Computed values

| Formula | Symmetry | System | Theory | Remark | Result | experimental value |
|---|---|---|---|---|---|---|
| Li₆In₃Sn | P2₁/m, no. 11 | - | r²SCAN | - | plasma energy in r2SCAN 4.04 eV; resistivity at 300 K of a square wire 8 nm wide in r2SCAN 42.4 μΩ cm; phonon-limited resistivity at 77 K by Ziman's formula 5.89 μΩ cm; Drude lifetime of the electrons at 300 K in r2SCAN 8.9 fs; rise of the phonon-limited resistivity with temperature at 300 K in r2SCAN 0.364 % per K; ratio of the highest to the lowest resistivity by direction in r2SCAN 1.93 | - |
| gadolinium tungstate (Gd₂W₃O₁₂) | Pbcn, no. 60 | - | derived from displacements and Berry phases for the dielectric response (r2SCAN+U) | - | lowest polar vibration 104 cm⁻¹ | - |
| PtInGe | P4/nmm, no. 129 | - | r²SCAN | - | width of the hyperbolic range of photon energy 0.00 eV; chroma C* 10; lightness L* 82.5; redness a* 3; yellowness b* 9; least plasma energy over polarisations 5.53 eV | - |
| AgVOF₄ | P2₁/c, no. 14 | - | r2SCAN+rVV10 | - | formation energy -2.49 eV per atom | - |
| ReOs₃Si₄ | R3, no. 146 | - | the Boltzmann equation for a metal (on r2SCAN's electron-phonon coupling, with PBEsol's spin-orbit correction) | - | mean free path of electrons at 300 K in r2SCAN, with any correction for spin-orbit coupling 3.0 nm; phonon-limited resistivity at 300 K in r2SCAN, with any correction for spin-orbit coupling 92.79 μΩ cm; resistivity at 300 K of a square wire 8 nm wide in r2SCAN, with any correction for spin-orbit coupling 114.4 μΩ cm; Drude lifetime of the electrons at 300 K 10.3 fs; ratio of the highest to the lowest resistivity by direction in r2SCAN, with any correction for spin-orbit coupling 1.05; phonon-limited resistivity at 300 K along the best direction in r2SCAN, with any correction for spin-orbit coupling 90.12 μΩ cm | - |
| nickel oxalate (NiC₂O₄) | P2₁/c, no. 14 | - | Boltzmann equation in r2SCAN+U | without scattering by spins | ratio of the best direction's lattice thermal conductivity to the worst's at 300 K by the Boltzmann equation in r2SCAN+U 2.59; lattice thermal conductivity in r2SCAN+U at 300 K in the worst direction 5.07 W/(m K); mean lattice thermal conductivity at 300 K by the Boltzmann equation in r2SCAN+U 8.06 W/(m K) | - |
| Cu2Al2Se3S | C2 | - | r²SCAN | - | lattice thermal conductivity along a at 300 K by the Boltzmann equation in r2SCAN 5.91 W/(m K); lattice thermal conductivity along b at 300 K by the Boltzmann equation in r2SCAN 5.54 W/(m K); lattice thermal conductivity along c at 300 K by the Boltzmann equation in r2SCAN 5.66 W/(m K); free path beyond which half of the heat is carried at 300 K by the Boltzmann equation in r2SCAN 146.3 nm; mean lattice thermal conductivity with one isotope of each element at 300 K by the Boltzmann equation in r2SCAN 5.79 W/(m K); share of the heat-carrying phonons' scattering that is by four-phonon collisions at 300 K by the Boltzmann equation in r2SCAN 13.5 % | - |
| Cu₃VO₆ | Cmc2₁, no. 36 | - | r2SCAN+U | - | highest vibration at Γ, without the longitudinal shift 961 cm⁻¹; share of the strongest infrared line in the strength of all 28 %; strength of the strongest infrared line 1903 km/mol per formula unit; strength per volume of all the infrared lines 54.59 km/mol per Å³; frequency of the strongest infrared line 659 cm⁻¹ | - |
| Zn₃Ti₂O₇ | Cmc2₁, no. 36 | - | r2SCAN+rVV10 | - | formation energy -2.49 eV per atom | - |
| cobalt pyrovanadate (Co₂V₂O₇) | P2₁/c, no. 14 | - | r2SCAN+U | - | formation energy -2.01 eV per atom | - |
| ZnGeAsP | I2₁2₁2₁, no. 24 | - | r2SCAN+rVV10 | - | lattice thermal conductivity along a at 300 K by the Boltzmann equation in r2SCAN 22.84 W/(m K); lattice thermal conductivity along b at 300 K by the Boltzmann equation in r2SCAN 24.43 W/(m K); lattice thermal conductivity along c at 300 K by the Boltzmann equation in r2SCAN 22.35 W/(m K); free path beyond which half of the heat is carried at 300 K by the Boltzmann equation in r2SCAN 294.0 nm; mean lattice thermal conductivity with one isotope of each element at 300 K by the Boltzmann equation in r2SCAN 24.22 W/(m K); share of the heat-carrying phonons' scattering that is by four-phonon collisions at 300 K by the Boltzmann equation in r2SCAN 8.0 % | - |
| Ruddlesden-Popper strontium orthotitanate | - | - | r²SCAN | - | lattice thermal conductivity in its best direction at 300 K by the Boltzmann equation in r2SCAN 6.54 W/(m K) | - |
| Ca6Sn2NF | Fm-3m | (331) surface | r²SCAN | may be polar | surface energy 0.90 J/m² | - |
| Sc₄SbTe₃ | I4/mmm, no. 139 | - | r²SCAN | - | formation energy -1.25 eV per atom | - |
| Cs3Bi | Fm-3m | - | r2SCAN+rVV10 | - | shear modulus 5 GPa; Young's modulus 14 GPa | - |
| FeCoB₂ | Pmc2₁, no. 26 | - | r²SCAN | - | formation energy -0.23 eV per atom | - |
| Cs₂N₂F | C2/m, no. 12 | - | r²SCAN | - | magnetic moment 0.00 μB per atom | - |
| Co₃Pt₅ | Cmmm, no. 65 | - | r2SCAN+DMFT at 600 K with a fixed double counting, paramagnetic, with an assumed rate for phonons | - | resistivity at 600 K by DMFT 33 μΩ cm | - |
| MgTiV(PO₄)₃ | R3c, no. 161 | - | r2SCAN+U | - | calculated least direct gap 1.35 eV | - |
| β-iron disilicide | - | temperature: 600, doping: 19 | r2SCAN with spin-orbit coupling | - | conductivity mass with 10¹⁹ electrons per cm³ at 600 K 4.44 mₑ; peak power factor with electrons at 600 K for 10 fs 31.1 μW/(cm K²); peak power factor with electrons at 600 K for 10 fs along the best axis 45.7 μW/(cm K²); conductivity mass with 10¹⁹ holes per cm³ at 600 K 1.06 mₑ; peak power factor with holes at 600 K for 10 fs 22.1 μW/(cm K²); peak power factor with holes at 600 K for 10 fs along the best axis 30.1 μW/(cm K²) | - |
| lithium niobite (LiNbO₂) | P6₃/mmc, no. 194 | gap: HSE06, wavelength: 800, thickness: 500 | r2SCAN with independent particles and HSE06's gap | - | spread of the onset of absorption between polarisations 0.53 eV; absorption coefficient at 800 nm 0.00 per μm; limiting solar efficiency of a film 500 nm thick 13.5 %; electronic permittivity by independent particles 7.69 | - |
| B2 cesium bromide | - | - | HSE06 with spin-orbit coupling | - | band gap by HSE06 with spin-orbit coupling 5.39 eV; topological band gap by HSE06 0.00 eV | - |
| InGaO₃ II | - | - | HSE06 | - | calculated least direct gap 3.51 eV | InGaO3 (β-Ga2O3 type, C2/m): band gap 3.3 eV (approximate) |
| SrSn₃S₄ | R3m, no. 160 | gap: HSE06, wavelength: 589, thickness: 500 | r2SCAN with independent particles and HSE06's gap | - | spread of the onset of absorption between polarisations 0.10 eV; absorption coefficient at 589 nm 10.54 per μm; limiting solar efficiency of a film 500 nm thick 28.6 %; electronic permittivity by independent particles 9.23 | - |
| Y₅Cd₄Al(1 0 5) surface | P4/mmm, no. 123 | - | r²SCAN | - | surface energy 1.09 J/m² | - |
| hP12-WB2 | P63/mmc | (20-23) surface | r²SCAN | - | surface energy 2.54 J/m² | - |
| LaGaTiO₅ | Pbam, no. 55 | temperature: 300 | Boltzmann equation in PET-MAD, on a structure that the potential relaxed and DFT didn't | - | share of the lattice thermal conductivity that is tunnelling between modes at 300 K by the Boltzmann equation in a learned potential 9.90 %; share of the heat-carrying phonons' scattering that is by four-phonon collisions at 300 K by the Boltzmann equation in a learned potential 2.6 %; free path beyond which half of the heat is carried at 300 K by the Boltzmann equation in a learned potential 34.4 nm; lattice thermal conductivity along a at 300 K by the Boltzmann equation in a learned potential 5.98 W/(m K); lattice thermal conductivity along b at 300 K by the Boltzmann equation in a learned potential 5.61 W/(m K); lattice thermal conductivity along c at 300 K by the Boltzmann equation in a learned potential 6.22 W/(m K) | - |
| ordered Ba₀.₅Sr₀.₅O | R3̄m, no. 166 | - | an optimally tuned hybrid with spin-orbit coupling | - | calculated band gap 4.75 eV | - |
| wurtzite cadmium oxide | - | temperature: 300 | r²SCAN | - | lattice thermal conductivity in its best direction at 300 K by the Boltzmann equation in r2SCAN 17.50 W/(m K); mean lattice thermal conductivity with one isotope of each element at 300 K by the Boltzmann equation in r2SCAN 14.22 W/(m K); share of the heat-carrying phonons' scattering that is by four-phonon collisions at 300 K by the Boltzmann equation in r2SCAN 16.7 %; free path beyond which half of the heat is carried at 300 K by the Boltzmann equation in r2SCAN 24.5 nm; lattice thermal conductivity along a at 300 K by the Boltzmann equation in r2SCAN 12.00 W/(m K); lattice thermal conductivity along b at 300 K by the Boltzmann equation in r2SCAN 12.00 W/(m K) | - |
| CaLa₄Si₃O₁₃ | P3̄, no. 147 | - | HSE06 | - | calculated least direct gap 6.39 eV | - |
| Y₄Ti₃SnO₁₄ | R3̄m, no. 166 | - | r2SCAN with independent particles and HSE06's gap, at 589 nm | - | birefringence at 589 nm, if that lies below the direct gap 0.050; refractive index at 589 nm, if that lies below the direct gap 2.16 | - |
| C₆O₃N₆(0 2 1) surface | P2₁2₁2₁, no. 19 | - | r2SCAN+rVV10 | perhaps lowered by a distortion | surface energy 0.09 J/m² | - |